At the r²SCAN level, cubic TiIr₃B (Pm3̄m, cubic) shows a spectral width of the hyperbolic region of 0.00 eV, a C*ab of 6, a lightness index L* of 79, a redness (a*) of 0.00, a CIELAB b* of -6 and a lowest principal plasma energy of 2.99 eV.
According to r²SCAN, hexagonal YCuO₃ (P6₃/mmc, hexagonal) has a spectral width of the hyperbolic region of 0.00 eV, a C*ab of 37, a lightness index L* of 65, a redness (a*) of -11, a CIELAB b* of 35 and a solar absorptance of a flat surface of 68 %.
According to r²SCAN, cubic MgPd₂Ga (Fm3̄m, cubic) has a spectral width of the hyperbolic region of 0.00 eV, a C*ab of 29, a lightness index L* of 80, a redness (a*) of 6, a CIELAB b* of 28 and a lowest principal plasma energy of 7.81 eV.
According to r2SCAN+rVV10, trigonal Li₃TlN (P3m1, trigonal) has a spectral width of the hyperbolic region of 0.57 eV, a C*ab of 4, a lightness index L* of 78, a redness (a*) of 0.00, a CIELAB b* of 4 and a lowest principal plasma energy of 1.54 eV.
According to r²SCAN, LiMgIn2 (I4/mmm) has a spectral width of the hyperbolic region of 0.00 eV, a lightness index L* of 86 and a lowest principal plasma energy of 7.45 eV.
At the r²SCAN level, tetragonal CaNi₂Si₂ (I4/mmm, tetragonal) shows a spectral width of the hyperbolic region of 0.00 eV, a lightness index L* of 72 and a lowest principal plasma energy of 5.46 eV.
According to r2SCAN+rVV10, SrAs3 (C2/m) has a spectral width of the hyperbolic region of 0.00 eV, a C*ab of 3, a lightness index L* of 69, a redness (a*) of -1, a CIELAB b* of -2 and a solar absorptance of a flat surface of 63 %.
At the r2SCAN+rVV10 level, tetragonal BaCdBiAs (I4/mmm, tetragonal) shows a spectral width of the hyperbolic region of 1.25 eV, a C*ab of 10, a lightness index L* of 61, a redness (a*) of 2, a CIELAB b* of -10 and a lowest principal plasma energy of 0.43 eV.